Simulation summary

Si(100)-(2×1):Cl with one Cl on each dimer atom, etch step (*Ge)SiCl3 + *Ge-Cl → *Ge-*Ge + SiCl4(g) (SiCl4 leaving, with a neighbour's Cl; once the site has reacted with 2 Cl2; Ge in place of three of the site's Si neighbours), 1.18 nm² supercell by r2SCAN+rVV10 (remark: includes the strain of a crowded layer; other bonds change too) → ZPE(separated products) − ZPE(reactants) -0.03 eV